## monoclinic GePbSnTe3 in Cc, no. 9
DFT (PBEsol) results
average nearest-neighbor distance around Ge (CN = 6): 3.054 Å
average nearest-neighbor distance around Pb (CN = 6): 3.192 Å

## monoclinic Ge3PTa4 in C2, no. 5
DFT (r2SCAN) results
average nearest-neighbor distance around Ge (CN = 6): 2.626 Å
average nearest-neighbor distance around P (CN = 6): 2.565 Å

## monoclinic GeMg2O8Sn2 in C2, no. 5
DFT (r2SCAN) results
average nearest-neighbor distance around Ge (CN = 6): 1.921 Å
average nearest-neighbor distance around Sn (CN = 6): 2.069 Å

## Pb3GeSn2S2Se4 in Amm2
DFT (r2SCAN) results
average nearest-neighbor distance around Ge (CN = 6): 2.961 Å

## monoclinic Ge5Se6 in C2/m, no. 12
DFT (r2SCAN) results
average nearest-neighbor distance around Ge (CN = 6): 2.753 Å